formula, space group, theory, shear modulus of elasticity [GPa], elastic modulus [GPa], Poisson's ratio, calculated density [g/cc], hydrostatic bulk modulus [GPa], universal elastic anisotropy (AU)
C₉H₁₈N₂O₄, "P2₁, monoclinic", r²SCAN+rVV10, 4.5, 12.0, 0.32, 1.28, 10.3, 0.98
TiTaO₄, "I4₁md, tetragonal", r²SCAN+U, 102, 266, 0.30, 7.09, 225, 1.4
Ca₅In₄Sn, "P4/mmm, tetragonal", DFT-r2SCAN, 21.5, 54.3, 0.26, 4.57, 38.3, 2.7
Mg3Pt12Sb, P4/mmm, DFT-r2SCAN, 74.6, 200, 0.34, 17, 208, 0.34
Ag₃BiTe₃, "R3̄, rhombohedral", r²SCAN+rVV10, 15.0, 39.8, 0.33, 7.80, 38.5, 0.47
C₁₇H₁₆N₂S, "P1̄, triclinic", r²SCAN+rVV10, 6.2, 16.0, 0.29, 1.34, 11.9, 3.7
Pb(VO)₂(PO₄)₂, "P2₁/c, monoclinic", r²SCAN+U, 31.2, 82.9, 0.33, 4.66, 78.8, 1.2
Sc₄AsS₃, "Cmmm, orthorhombic", DFT-r2SCAN, 61.7, 154, 0.25, 3.96, 101, 0.89
BaZn3P3, Pm-3n, DFT-r2SCAN, 13.2, 37.2, 0.41, 4.72, 67.9, 1.1
Rb₂Zn₅Sb₄, "Cmcm, orthorhombic", r²SCAN+rVV10, 23.6, 59.2, 0.25, 5.68, 39.5, 0.43
TiSe₅, "Cmcm, orthorhombic", r²SCAN+rVV10, 16.2, 41.5, 0.28, 5.03, 26.1, 16
Hf₃Ti₄Sn₂, "C2/m, monoclinic", DFT-r2SCAN, 56.3, 145, 0.29, 8.99, 112, 2.2
SrVMoO₆, "P1, triclinic", r²SCAN+U, 42.3, 111, 0.31, 4.49, 88.3, 1.4
Nb3VMo4, Pmmm, DFT-r2SCAN, 74.6, 202, 0.35, 9.20, 227, 0.82
Y₇S₈, "Fm3̄m, cubic", DFT-r2SCAN, 53.6, 133, 0.24, 4.35, 84.9, 1.0
AgBi₅Se₈, "F4̄3m, cubic", r²SCAN+rVV10, 6.5, 18.7, 0.44, 6.81, 51.4, 0.18